Calculated properties

At the HSE06 level, a Ta–Sn defect pair (Ta_Hf–Sn_Hf) in monoclinic HfO2 (total magnetic moment 1 μB for q = -2 and 2 μB for q = -3) (remark: the pair isn't bound at some charges; the host also self-traps holes; such values missed their lab check) shows a 0 K emission peak width (FWHM) for capture of a VBM hole by the -3 charge state of 0.50 eV.

At the HSE06 level, a H–Se defect pair (H_i–Se_As) in GaAs (net magnetization 0 μB (q = +2), 1 μB (q = +1), metastable geometry for q = +1) (remark: one charge is never the lowest (negative U); the pair isn't bound at some charges; such values missed their lab check) shows a 0 K emission peak width (FWHM) for capture of a VBM hole by the +1 charge state of 0.19 eV.